Calculated properties

crystal	case	theory	remark	initial-state Ga 2p binding-energy shift caused by the defect (one atom 0.0 Å from the defect's centre) [eV]	initial-state O 1s binding-energy shift caused by the defect (one atom 2.1 Å from the defect's centre) [eV]	initial-state As 3d binding-energy shift caused by the defect (one atom 2.6 Å from the defect's centre) [eV]	initial-state As 3d binding-energy shift caused by the defect (one atom 2.7 Å from the defect's centre) [eV]	initial-state Al 2p binding-energy shift caused by the defect (one atom 3.0 Å from the defect's centre) [eV]	initial-state O 1s binding-energy shift caused by the defect (one atom 3.2 Å from the defect's centre) [eV]
Al2O3 on the Ga-terminated (001) face of GaAs	Ga dangling bond (backed by two As and one O) (charge -1; 0.1 Å into the GaAs from the interface; nearest its centre are Ga at 0.0 Å, O at 2.1 Å and As at 2.6 Å) in a stack	PBEsol on HSE06 geometries	atoms' shifts narrowly missed their lab check; one small model of the interface	-0.98	-0.77	-0.46	-0.48	-0.38	-0.17